Simulation summary

When ZnNaKP2O7 (#14) is calculated with r2SCAN, the nearest neighbours (P–O) is 1.50 Å, the nearest neighbours (Zn–O) is 1.93 Å, the nearest neighbours (Na–O) is 2.28 Å and the nearest neighbours (K–O) is 2.82 Å.

We ran r2SCAN+rVV10 on SnTlNaBr6 (#163) and found that its nearest neighbours (Sn–Br) is 2.63 Å, its nearest neighbours (Na–Br) is 2.93 Å and its nearest neighbours (Tl–Br) is 3.24 Å.

When alpha-Tl2TeO3 is calculated with r2SCAN+rVV10, the nearest neighbours (Te–O) is 1.88 Å and the nearest neighbours (Tl–O) is 2.50 Å.

When monoclinic BaBiO3 (C2/m) is calculated with r2SCAN, the nearest neighbours (Bi–O) is 2.13 Å and the nearest neighbours (Ba–O) is 2.70 Å.

When CeLaO2S (#156) is calculated with r2SCAN, the nearest neighbours (Ce–O) is 2.39 Å, the nearest neighbours (La–O) is 2.41 Å and the nearest neighbours (Ce–S) is 3.01 Å.

We ran r2SCAN+rVV10 on LaSb (#123) and found that its nearest neighbours (La–Sb) is 3.42 Å.

When ZrTb3Na3S8 (#166) is calculated with r2SCAN, the nearest neighbours (Zr–S) is 2.60 Å, the nearest neighbours (Tb–S) is 2.74 Å and the nearest neighbours (Na–S) is 2.90 Å.

We ran r2SCAN on SnAu3Ag12 (#123) and found that its nearest neighbours (Ag–Au) is 2.89 Å, its nearest neighbours (Ag–Ag) is 2.90 Å and its nearest neighbours (Ag–Sn) is 2.93 Å.

When Mo2Lu2C3 (#12) is calculated with r2SCAN, the nearest neighbours (Mo–C) is 2.03 Å and the nearest neighbours (Lu–C) is 2.34 Å.

When Pr4CuBr5 (C2/m) is calculated with r2SCAN+rVV10, the nearest neighbours (Pr–Cu) is 2.82 Å and the nearest neighbours (Pr–Br) is 3.02 Å.

When Hg3Tl2Se4 (#15) is calculated with r2SCAN+rVV10, the nearest neighbours (Hg–Se) is 2.49 Å and the nearest neighbours (Tl–Se) is 3.07 Å.

We ran r2SCAN on K2SbF6 (#136) and found that its nearest neighbours (Sb–F) is 2.04 Å and its nearest neighbours (K–F) is 2.59 Å.

When ZnPd2Mn (#139) is calculated with r2SCAN, the nearest neighbours (Mn–Pd) is 2.67 Å and the nearest neighbours (Pd–Zn) is 2.67 Å.

When AgInTeS4 (Imma) is calculated with r2SCAN, the nearest neighbours (Ag–S) is 2.51 Å, the nearest neighbours (In–S) is 2.62 Å and the nearest neighbours (Te–S) is 2.69 Å.

We ran r2SCAN+rVV10 on Sn2InCs2Br7 (#139) and found that its nearest neighbours (Sn–Br) is 2.87 Å, its nearest neighbours (Cs–Br) is 3.54 Å and its nearest neighbours (In–Br) is 3.89 Å.

When Tl2PbNp3O12 (R-3m) is calculated with r2SCAN, the nearest neighbours (Np–O) is 1.84 Å, the nearest neighbours (Tl–O) is 2.69 Å and the nearest neighbours (Pb–O) is 2.85 Å.